First-principles data

At the ωB97M-V/SMD//B3LYP-D4 with no outer waters level, [Cu(C2H7NO)(H2O)4]2+ (solvent: water) (octahedral, doublet, ligand bound by 1 alcohol OH and 1 amine N, protonated at coordinated alcohol O; ligand, in any protonation state: ethanolamine) shows a Cu IAO atomic charge of 1.42 e, an intrinsic atomic orbital charge on the ethanolamine ligand of 0.29 e, an average IAO charge per water ligand of 0.07 e, a maximum hydrogen IAO charge of 0.441 e and a Nα − Nβ on Cu of 0.76. According to ωB97M-V/SMD//B3LYP-D4 with no outer waters, the neutral complex [Cu(C2H7NO)(OH)] in water (linear, singlet, ligand bound by 1 amine N, protonated at alcohol O; ligand, in any protonation state: ethanolamine) has a Cu IAO atomic charge of 0.66 e, an intrinsic atomic orbital charge on the ethanolamine ligand of 0.16 e, an intrinsic atomic orbital (IAO) charge of the hydroxo ligand of -0.82 e and a maximum hydrogen IAO charge of 0.410 e.